reaction CH2CCH* + O* → CHCCH* + OH* on the Rh(100) surface by optB88-vdW//rev-vdW-DF2 (remark: the same calculation in rev-vdW-DF2 missed its lab check) -> E_TS − E_IS, with the reactants adsorbed separately as the initial state 1.08 eV